crystal & system & functional & remark & shortest Si-Si bond distance [Å] & longest Si–Si bond [Å] & Si–Zr(ads) bond length [Å] \\
\hline
bare 2×2 adatom–rest-atom reconstructed (111) face of Si & surface Si atom (bonded to 3 Si, and to Zr of the adsorbate; 1.1 Å below the adsorbate-free surface's top heavy atom) beside reacted ZrCl4 (split into Cl3Zr (on Si) and Cl (on Si)), adsorption density 0.65 nm⁻² & r2SCAN+rVV10 & the real surface's full reconstruction is left out; other products may be lower & 2.40 & 2.41 & 2.87 \\